Calculated properties

* V4NiPd (Cmmm): WC (remark: doubtful: it includes the strain energy of another functional's geometry) ΔH$_f$ -0.15 eV/atom